DFT results

Mg2ZnO3 (P4/nmm), (001) face, 12.7 Å film; PBEsol+D3(BJ) (remark: doubtful: it includes the strain energy of another functional's geometry); E_surf: 1.5 J/m²
Si5C (Cmc21), substitutional germanium on the carbon site, 1 in 6; PBEsol; DOS within ~0.4 eV of EF: 0.079 states/eV per atom
SnGeS3 (P21/c); r2SCAN (remark: doubtful: it includes the strain energy of another functional's geometry); E_form: -0.4 eV per atom
SrO2 (C2/c), (010) surface, 3.8 Å film; mBEEF; electron affinity χ: 1.8 eV
NiCu6Al (P4/mmm), substitutional gold on the copper site (next to 2 Al, 8 Cu and 2 Ni), 1 in 24; HSE06; DOS within ~0.4 eV of EF: 0.279 states/eV per atom
MgZn3Se4 (P-43m), substitutional phosphorus on the selenium site, 1 in 16; HSE06; calculated largest eigenvalue gap in the neighborhood of the Fermi level: 2.413 eV; calculated energy gap between occupied and unoccupied states: 0.000 eV
PtNi5 (P4/mmm), (110) surface, 7.3 Å film; r²SCAN+rVV10 (remark: doubtful: it includes the strain energy of another functional's geometry); E_surf: 2.6 J/m²
La6P5S (C2/m), (010) face, 18.9 Å film; HSE03; calculated bandgap energy: 0.0 eV
Sr2Pd2Ag (P4/mbm); optB88-vdW; DOS within ~0.4 eV of EF: 0.452 states/eV per atom
In7PAsSb5 (P1), neutral arsenic-on-antimony antisite (site 3 of 5), 28-atom cell, from the pure elements; mBEEF (remark: doubtful: it includes the strain energy of another functional's geometry); defect formation energy: -0.2 eV
Ta3WO6 (R3), substitutional niobium on the tantalum site (site 3 of 3), 1 in 12; SCAN+rVV10 (remark: doubtful: the cells may differ in a second way, such as a distortion that only some of them made, so their differences needn't come from the stated change); DOS within ~0.4 eV of EF: 0.281 states/eV per atom
LaRhCuZn (R3m); HSE06 (remark: doubtful: it includes the strain energy of another functional's geometry); E_form: -0.5 eV per atom
Sc2C (P-3m1), substitutional germanium on the carbon site, 11.1% Ge; optB86b-vdW; DOS within ~0.4 eV of EF: 0.876 states/eV per atom
CrRh6Ga (P4/mmm), neutral Ga-on-Cr antisite, 32-atom cell; r2SCAN; average outward movement of the atoms coordinating the defect site: 0.021 Å; maximum change in position of a host atom: 0.023 Å
Ti4VO8 (C2/m), neutral titanium vacancy (site 1 of 3), 26-atom cell, from the pure elements; r2SCAN; defect formation energy: 2.9 eV
Sc6BiO12 (R-3), (11-20) face, 9.4 Å film; r2SCAN; work function Φ: 5.8 eV